DFT results

Crystal, Space group, Theory, Result
ZrTa2Ir9, "P4/mmm, no. 123", r²SCAN, magnitude of the Ta quadrupole coupling constant 89.5 MHz; maximum tantalum nuclear quadrupole resonance (NQR) frequency 19.2 MHz
Ba2CaPd4In3, "P-4m2, no. 115", r²SCAN, magnitude of the Ca quadrupole coupling constant 3.33 MHz; maximum calcium nuclear quadrupole resonance (NQR) frequency 0.713 MHz
Pd7InAs2, "I4/mmm, no. 139", r²SCAN, magnitude of the As quadrupole coupling constant 13.6 MHz; maximum arsenic nuclear quadrupole resonance (NQR) frequency 6.81 MHz
ordered Sr0.5Ca0.5IrN, "P-4m2, no. 115", r²SCAN, magnitude of the Ca quadrupole coupling constant 0.383 MHz; maximum calcium nuclear quadrupole resonance (NQR) frequency 0.082 MHz; principal component of the electric field gradient at the nitrogen site -4.89 ×10²¹ V/m²; nitrogen electric field gradient (EFG) asymmetry parameter 0.01; magnitude of the N quadrupole coupling constant 2.42 MHz; maximum nitrogen nuclear quadrupole resonance (NQR) frequency 1.82 MHz
ordered Rb0.5Li0.5PuS2, "Cmcm, no. 63", r²SCAN, magnitude of the Li quadrupole coupling constant 0.062 MHz; maximum lithium nuclear quadrupole resonance (NQR) frequency 0.031 MHz
Cs2KBO3, "C2, no. 5", r²SCAN, magnitude of the B quadrupole coupling constant 2.51 MHz; maximum boron nuclear quadrupole resonance (NQR) frequency 1.25 MHz
SrHfV2O8, "C2/m, no. 12", r²SCAN, magnitude of the Hf quadrupole coupling constant 796 MHz; maximum hafnium nuclear quadrupole resonance (NQR) frequency 152 MHz; principal component of the electric field gradient at the vanadium site 1.68 ×10²¹ V/m²; vanadium electric field gradient (EFG) asymmetry parameter 0.54; magnitude of the V quadrupole coupling constant 2.11 MHz; maximum vanadium nuclear quadrupole resonance (NQR) frequency 0.439 MHz
Cs2TeI2Br4, I4/mmm, r2SCAN+rVV10, magnitude of the Br quadrupole coupling constant 278 MHz; maximum bromine nuclear quadrupole resonance (NQR) frequency 139 MHz
Mg(HSO4)2, "P21/c, no. 14", r²SCAN, magnitude of the H quadrupole coupling constant 0.219 MHz; maximum hydrogen nuclear quadrupole resonance (NQR) frequency 0.173 MHz; principal component of the electric field gradient at the sulfur site 4.11 ×10²¹ V/m²; sulfur electric field gradient (EFG) asymmetry parameter 0.19; magnitude of the S quadrupole coupling constant 6.89 MHz; maximum sulfur nuclear quadrupole resonance (NQR) frequency 3.46 MHz
AgMg2GaS4, "I-42m, no. 121", r²SCAN, magnitude of the S quadrupole coupling constant 12.7 MHz; maximum sulfur nuclear quadrupole resonance (NQR) frequency 6.35 MHz
ZnNiF4, "C2/c, no. 15", r2SCAN+U, magnitude of the Ni quadrupole coupling constant 2.71 MHz; maximum nickel nuclear quadrupole resonance (NQR) frequency 1.49 MHz
Y3RhGa3Ge2, "P-62m, no. 189", r²SCAN, magnitude of the Ga quadrupole coupling constant 40.9 MHz; maximum gallium nuclear quadrupole resonance (NQR) frequency 20.6 MHz; principal component of the electric field gradient at the germanium site -11.5 ×10²¹ V/m²; germanium electric field gradient (EFG) asymmetry parameter 0.00; magnitude of the Ge quadrupole coupling constant 54.4 MHz; maximum germanium nuclear quadrupole resonance (NQR) frequency 9.06 MHz
Ca2NiPaO6, "C2/m, no. 12", r2SCAN+U, magnitude of the Ni quadrupole coupling constant 0.857 MHz; maximum nickel nuclear quadrupole resonance (NQR) frequency 0.449 MHz
NiAuGa4, "P4/mmm, no. 123", r²SCAN, magnitude of the Ga quadrupole coupling constant 19.3 MHz; maximum gallium nuclear quadrupole resonance (NQR) frequency 11.0 MHz
Cs2GeW3O12, "C2, no. 5", r²SCAN, magnitude of the Ge quadrupole coupling constant 6.67 MHz; maximum germanium nuclear quadrupole resonance (NQR) frequency 1.11 MHz
K4InBr4Cl, "I4/m, no. 87", r2SCAN+rVV10, magnitude of the In quadrupole coupling constant 36.2 MHz; maximum indium nuclear quadrupole resonance (NQR) frequency 6.04 MHz; principal component of the electric field gradient at the bromine site 2.77 ×10²¹ V/m²; bromine electric field gradient (EFG) asymmetry parameter 0.05; magnitude of the Br quadrupole coupling constant 20.7 MHz; maximum bromine nuclear quadrupole resonance (NQR) frequency 10.4 MHz
ZnBeS2, I-42d, r²SCAN, magnitude of the Be quadrupole coupling constant 0.051 MHz; maximum beryllium nuclear quadrupole resonance (NQR) frequency 0.025 MHz; principal component of the electric field gradient at the sulfur site -0.71 ×10²¹ V/m²; sulfur electric field gradient (EFG) asymmetry parameter 0.28; magnitude of the S quadrupole coupling constant 1.19 MHz; maximum sulfur nuclear quadrupole resonance (NQR) frequency 0.602 MHz
Sc2MgNb, Cmmm, r²SCAN, magnitude of the Mg quadrupole coupling constant 7.18 MHz; maximum magnesium nuclear quadrupole resonance (NQR) frequency 2.09 MHz; principal component of the electric field gradient at the niobium site -6.00 ×10²¹ V/m²; niobium electric field gradient (EFG) asymmetry parameter 0.42; magnitude of the Nb quadrupole coupling constant 46.4 MHz; maximum niobium nuclear quadrupole resonance (NQR) frequency 7.63 MHz
C10H4Cl8N2Zn, "P42nm, no. 102", r2SCAN+rVV10, magnitude of the N quadrupole coupling constant 3.01 MHz; maximum nitrogen nuclear quadrupole resonance (NQR) frequency 2.27 MHz; principal component of the electric field gradient at the hydrogen site 2.74 ×10²¹ V/m²; hydrogen electric field gradient (EFG) asymmetry parameter 0.09; magnitude of the H quadrupole coupling constant 0.189 MHz; maximum hydrogen nuclear quadrupole resonance (NQR) frequency 0.146 MHz
LaMg3Ag2, "P6/mmm, no. 191", r²SCAN, magnitude of the Mg quadrupole coupling constant 3.54 MHz; maximum magnesium nuclear quadrupole resonance (NQR) frequency 1.02 MHz; principal component of the electric field gradient at the silver site -3.21 ×10²¹ V/m²; silver electric field gradient (EFG) asymmetry parameter 0.00
CsRb2Cu2Cl6, "C2/m, no. 12", r2SCAN+U+rVV10, magnitude of the Rb quadrupole coupling constant 5.18 MHz; maximum rubidium nuclear quadrupole resonance (NQR) frequency 2.63 MHz; principal component of the electric field gradient at the copper site -5.36 ×10²¹ V/m²; copper electric field gradient (EFG) asymmetry parameter 0.47; magnitude of the Cu quadrupole coupling constant 28.5 MHz; maximum copper nuclear quadrupole resonance (NQR) frequency 14.8 MHz
CaMgAu2Al2, "P-3m1, no. 164", r²SCAN, magnitude of the Mg quadrupole coupling constant 2.58 MHz; maximum magnesium nuclear quadrupole resonance (NQR) frequency 0.774 MHz; principal component of the electric field gradient at the aluminum site 3.03 ×10²¹ V/m²; aluminum electric field gradient (EFG) asymmetry parameter 0.00; magnitude of the Al quadrupole coupling constant 10.7 MHz; maximum aluminum nuclear quadrupole resonance (NQR) frequency 3.22 MHz
BaBiO2F, P21/m, r²SCAN, magnitude of the Bi quadrupole coupling constant 615 MHz; maximum bismuth nuclear quadrupole resonance (NQR) frequency 97.9 MHz; principal component of the electric field gradient at the fluorine site -0.34 ×10²¹ V/m²; fluorine electric field gradient (EFG) asymmetry parameter 0.87
ScZrGa6, "P4/mmm, no. 123", r²SCAN, magnitude of the Zr quadrupole coupling constant 1.57 MHz; maximum zirconium nuclear quadrupole resonance (NQR) frequency 0.472 MHz